Computed values

At the mBEEF level, Ta2TiNb3 in R-3m shows an energy of formation of 0.15 eV/atom. According to DFT-r2SCAN, Mg₄PtCu in I422 has an energy of formation of -0.43 eV/atom. According to OFR2, Au₂HgPbTe₄ in I4̄2m has an energy of formation of -0.07 eV/atom. According to DFT-HSE06, SnCo3Ge2 in P6/mmm (remark: doubtful: it includes the strain energy of another functional's geometry) has an energy of formation of 0.03 eV/atom.